Calculated properties

1. third transition state in the aqueous cleavage of the B-O bond of B(OH)2-OSi(OH)3 (a cluster model of borosilicate glass) by HF, 4 further explicit waters, etchant at 1 mol/L, associative path; at this point: B-O breaks: ωB97M-V/SMD//B3LYP-D4 WBI of the B–O bond to the leaving group 0.31, IAO partial charge of the central B 0.99 e, IAO-derived partial atomic charge on the O being displaced -0.83 e
2. first intermediate in the aqueous cleavage of the B-O bond of B(OH)2-OSi(OH)3 (a cluster model of borosilicate glass) by water, 4 further explicit waters, in pure water, associative path; at this point: adduct: ωB97M-V/SMD//B3LYP-D4 WBI of the B–O bond to the leaving group 0.83, IAO partial charge of the central B 0.89 e, IAO-derived partial atomic charge on the O being displaced -0.89 e